Simulation summary

[DFT-LDA] polar orthorhombic (Pca21) HfO2 with uncompensated vacancies on 3.12% of the O sites, clamped to the polar phase's (001) plane at +2% biaxial strain, in its own lowest orientation, Hf32O62 cell (remark: not checked against measurements): shortest pseudocubic lattice parameter = 4.901 angstrom, second-longest pseudocubic lattice parameter = 5.073 angstrom, long-axis lattice parameter of the pseudocubic cell = 5.286 angstrom